BiTh2N2 (space group I4/mmm), (001) surface; r²SCAN+rVV10; E_vac − E_F 5.1 eV
hexagonal Ra3ScPo2S3 (11-20) (space group No. 193); r²SCAN+rVV10; E_vac − E_F 1.9 eV
B2 LuIr (211); r2SCAN; E_vac − E_F 3.5 eV
LaAgC (space group C2/m), (110) surface; r²SCAN+rVV10; E_vac − E_F 2.6 eV
YRhGe (space group Pnma), (201) surface; r2SCAN; E_vac − E_F 3.6 eV
orthorhombic ThSi (thorium monosilicide) (space group No. 63), (131) surface; PBE; E_vac − E_F 3.0 eV
trigonal ZrCu2P2 (01-11) (space group No. 164); r²SCAN+rVV10; E_vac − E_F 4.3 eV
NiSe2 (space group Fd-3m), (110) surface, no spin; r²SCAN+rVV10; E_vac − E_F 5.0 eV
cubic RhBe (210) (space group No. 221); r2SCAN; E_vac − E_F 4.6 eV
hexagonal Na2Ta3Se6 (0001) (space group No. 189); PBE; E_vac − E_F 1.6 eV
BaMg2Si2 (space group I4/mmm), (112) surface; PBE; E_vac − E_F 3.6 eV
trigonal Pa2N2Te (01-11) (space group No. 164); r²SCAN+rVV10; E_vac − E_F 3.2 eV
tetragonal LuRu2Si2 (001) (space group No. 139); r²SCAN+rVV10; E_vac − E_F 2.8 eV
orthorhombic BaNiSi (101) (space group No. 62), NSP calculation; r2SCAN; E_vac − E_F 2.1 eV
TiPt2 (space group I4/mmm), (001) surface; r2SCAN; E_vac − E_F 4.9 eV
ZrGa2 (space group P4/nmm), (112) surface; r2SCAN; E_vac − E_F 3.7 eV
orthorhombic BaNiP (100) (space group No. 62), NSP calculation; r2SCAN; E_vac − E_F 2.9 eV
tetragonal NaNiP (001) (space group No. 129), NSP calculation; r²SCAN+rVV10; E_vac − E_F 2.0 eV
tetragonal Ca2GaON (111) (space group No. 129); r2SCAN; E_vac − E_F 3.3 eV
ThCr2Si2-type BaPd2As2 (101); r2SCAN; E_vac − E_F 4.4 eV
tetragonal Zr2Rh (211) (space group No. 140); PBE; E_vac − E_F 3.9 eV
Ca2NiPd (space group Fm-3m), (110) surface; r²SCAN+rVV10; E_vac − E_F 3.0 eV
tetragonal Pa3In (112) (space group No. 139); r²SCAN+rVV10; E_vac − E_F 3.8 eV
hexagonal NaW2P3 (0001) (space group No. 194); PBE; E_vac − E_F 2.1 eV
L10 PdCd (101); r2SCAN; E_vac − E_F 4.5 eV
CsPt2Sn2 (space group I4/mmm), (001) surface; PBE; E_vac − E_F 1.1 eV
CsBaRh4Ge4 (space group Cmmm), (010) surface; r2SCAN; E_vac − E_F 1.5 eV
tetragonal Ir3In2Ga2 (103) (space group No. 123); r2SCAN; E_vac − E_F 4.6 eV
orthorhombic La2AlGe (001) (space group No. 59); PBE; E_vac − E_F 2.2 eV
full-Heusler MgPd2Sb (111); r2SCAN; E_vac − E_F 4.8 eV
rhombohedral Sn4As3 (10-17) (space group No. 166); r²SCAN+rVV10; E_vac − E_F 4.2 eV
tetragonal Pr2MgNi2 (310) (space group No. 127), NSP calculation; r2SCAN; E_vac − E_F 3.2 eV